Computed values

orthorhombic TiAg$_2$ (Cmcm), in the TiCu$_2$ lattice; HSE; DOS near E$_F$ (about ±0.2 eV): 0.172 states/eV per atom
trigonal Si$_6$GeC$_5$ (P31m); MACE-MPA-0 (machine-learned potential); cell volume per atom: 12 A^3/atom
cubic CrIn$_4$ (Im$\bar{3}$m); r²SCAN; ΔH$_f$: 0.1 eV/atom
Hg3STe2 (P3m1); PET-OMat-S (machine-learned potential) (remark: without LO-TO splitting); highest phonon wavenumber at q = 0 (without LO–TO splitting): 221 cm⁻¹
tetragonal InAl$_2$P$_3$ (I$\bar{4}$m2), +1% biaxial strain parallel to (001); r²SCAN; strain energy: 1.649 meV/atom; mean in-plane stress (negative in compression): 1.197 GPa
tetragonal Pt$_2$CuAl (P4/mmm); EAM (force field) (remark: doubtful: it relaxed to a cell whose proportions differ from the given one's by over 8%); cell volume per atom: 14 A^3/atom
monoclinic Rb$_4$Pd$_2$As$_3$P (Pm); GGA-PBEsol; ΔH$_f$: -0.5 eV/atom
cubic Ag$_3$Ge (Pm$\bar{3}$m); rev-vdW-DF2; DOS near E$_F$ (about ±0.2 eV): 0.332 states/eV per atom; mean Fermi speed: 10.13 10⁵ m/s